[r2SCAN] amorphous Ga2O3 (a-Ga2O3), O atom (bonded to 3 Ga; 3.96 Å from the defect) at an O vacancy holding one H (charge +1; as H on metal; the missing O was bonded to 3 Ga; nearest metals Ga at 1.7 Å, Ga at 1.9 Å, Ga at 2.8 Å, Ga at 2.9 Å and Ga at 3.2 Å) (remark: such values missed their lab check; a learned potential made the glass): ¹⁷O NMR quadrupolar coupling parameter C_Q = 7.44 MHz, ηQ = 0.31
[LAK on r2SCAN geometries] amorphous In-Ga-Zn-O (In:Ga:Zn = 2:1:3), O atom (bonded to 2 In and 2 Zn; 3.68 Å from the defect) at an O vacancy holding one H (charge -1; as H on metal; the missing O was bonded to 2 In and 2 Zn; nearest metals Zn at 1.7 Å, In at 1.8 Å, Zn at 2.0 Å, In at 2.4 Å and In at 3.5 Å) (remark: such values missed their lab check; a learned potential made the glass; it may ionize in a larger cell; metals trap two of the electrons, and in HSE06 such forms are almost never as stable as charge +1): ¹⁷O NMR quadrupolar coupling parameter C_Q = -1.82 MHz
[LAK on r2SCAN geometries] non-crystalline Ga-Zn oxide of metal composition Ga:Zn = 1:5, O atom (bonded to 1 Ga and 2 Zn; 2.75 Å from the defect) at an O vacancy (charge +2; the missing O was bonded to 4 Zn; nearest metals Zn at 2.3 Å, Zn at 2.4 Å, Zn at 2.6 Å, Zn at 3.3 Å and Zn at 3.4 Å) (remark: such values missed their lab check; a learned potential made the glass): ¹⁷O NMR quadrupolar coupling parameter C_Q = 3.69 MHz
[HSE06 on r2SCAN geometries] non-crystalline Ga-Zn oxide of metal composition Ga:Zn = 5:1, O atom (bonded to 3 Ga; 2.43 Å from the defect) at interstitial H (charge -1; as H on metal; nearest metals Ga at 1.6 Å, Ga at 2.3 Å, Ga at 2.8 Å, Ga at 2.9 Å and Zn at 3.0 Å) (remark: such values missed their lab check; a learned potential made the glass; usually not the lowest form at this charge): ¹⁷O NMR quadrupolar coupling parameter C_Q = 5.73 MHz
[HSE06 on r2SCAN geometries] non-crystalline In-Ga oxide of metal composition In:Ga = 2:1, O atom (bonded to 1 In and 2 Ga; 2.89 Å from the defect) at interstitial H (charge -1; as H on metal; nearest metals Ga at 1.6 Å, In at 2.5 Å, In at 2.8 Å, In at 3.0 Å and Ga at 3.2 Å) (remark: such values missed their lab check; a learned potential made the glass; usually not the lowest form at this charge): ¹⁷O NMR quadrupolar coupling parameter C_Q = 5.52 MHz
[HSE06 on r2SCAN geometries] amorphous InGaZnO4 (cooled at 3 K/ps), O atom (bonded to 2 In, 1 Ga and 1 Zn; 2.99 Å from the defect) at an O vacancy (charge +2; the missing O was bonded to 2 In and 1 Ga; nearest metals In at 2.0 Å, Ga at 2.1 Å, Ga at 2.5 Å, In at 2.7 Å and Ga at 3.3 Å) (remark: such values missed their lab check; a learned potential made the glass): ¹⁷O NMR quadrupolar coupling parameter C_Q = -2.29 MHz
[HSE06 on r2SCAN geometries] amorphous In-Ga-Zn-O (In:Ga:Zn = 3:2:1), O atom (bonded to 1 In and 2 Ga; 3.75 Å from the defect) at an O vacancy holding two H (charge 0; as two H on metals; the missing O was bonded to 1 In and 2 Ga; nearest metals Ga at 2.1 Å, In at 2.1 Å, Ga at 2.4 Å, Ga at 3.2 Å and In at 3.7 Å) (remark: such values missed their lab check; a learned potential made the glass): ¹⁷O NMR quadrupolar coupling parameter C_Q = 6.17 MHz
[HSE06 on r2SCAN geometries] non-crystalline In-Zn oxide of metal composition In:Zn = 5:1, O atom (bonded to 2 In and 1 Zn; 3.70 Å from the defect) at interstitial H (charge -1; as a hydroxyl; nearest metals Zn at 2.5 Å, In at 2.6 Å, In at 2.9 Å, In at 2.9 Å and In at 3.0 Å) (remark: such values missed their lab check; a learned potential made the glass; it may ionize in a larger cell; metals trap two of the electrons, and in HSE06 such forms are almost never as stable as charge +1): ¹⁷O NMR quadrupolar coupling parameter C_Q = -4.59 MHz